Calculated properties

r²SCAN predicts that La2Cu2GeSi (space group P4mm) has a phonon-limited basal-plane resistivity at 300 K of 49.37 uOhm cm, a phonon-induced electrical resistivity in the c direction at 300 K of 227.6 uOhm cm, an electron-phonon mass enhancement parameter λ of 0.259 and an electronic MFP λe (T = 300 K) of 7.036 nm.

r²SCAN predicts that MgPd2Cu (space group P4/mmm) has a phonon-limited basal-plane resistivity at 300 K of 3.648 uOhm cm, a phonon-induced electrical resistivity in the c direction at 300 K of 5.033 uOhm cm, an electron-phonon mass enhancement parameter λ of 0.105 and an electronic MFP λe (T = 300 K) of 41.73 nm.